Calculated properties

1. gaseous CH3C(CH2)NH2, 10 Pa in 100 Pa of N2: unimolecular rate theory on ωB97M(2)//PBE0-D3(BJ) (remark: the same calculation in ωB97M-V missed its lab check on main-group rates; faster routes may be missing) lg(k<sub>upper</sub> / s⁻¹) at 100 °C, one-step unimolecular decomposition, sum over channels -35.9, lg(k<sub>upper</sub> / s⁻¹) at 200 °C, one-step unimolecular decomposition, sum over channels -24.8, lg(k<sub>upper</sub> / s⁻¹) at 300 °C, one-step unimolecular decomposition, sum over channels -17.5, lg(k<sub>upper</sub> / s⁻¹) at 400 °C, one-step unimolecular decomposition, sum over channels -12.4, temperature at which the upper bound on the total single-step unimolecular decomposition rate constant reaches 0.01 s⁻¹ 765 °C
2. gaseous HMe-amd, 10 Pa in 100 Pa of N2, HMe-amd: N,N'-dimethylacetamidine: unimolecular rate theory on ωB97M-V//PBE0-D3(BJ) (remark: this method missed its lab check on main-group rates; faster routes may be missing) lg(k<sub>upper</sub> / s⁻¹) at 100 °C, one-step unimolecular decomposition, sum over channels -26.3, lg(k<sub>upper</sub> / s⁻¹) at 200 °C, one-step unimolecular decomposition, sum over channels -16.7, lg(k<sub>upper</sub> / s⁻¹) at 300 °C, one-step unimolecular decomposition, sum over channels -10.4, lg(k<sub>upper</sub> / s⁻¹) at 400 °C, one-step unimolecular decomposition, sum over channels -6.0, temperature at which the upper bound on the total single-step unimolecular decomposition rate constant reaches 0.01 s⁻¹ 530 °C